Simulation summary

At the r2SCAN meta-GGA level, the (110) surface of TaNbW2 (Fm-3m) shows a surface energy of 2.99 J/m2.
According to r²SCAN+rVV10, Pd4Pt2Au3Bi(112) surface (P4mm, tetragonal) has a surface energy of 1.63 J/m2.
According to r2SCAN meta-GGA, Nb2Ni5Cu(012) surface (Pm, monoclinic) (no spin) has a surface energy of 2.47 J/m2.
According to r2SCAN meta-GGA, the (0001) surface of WPd3 (P63/mmc) has a surface energy of 1.89 J/m2.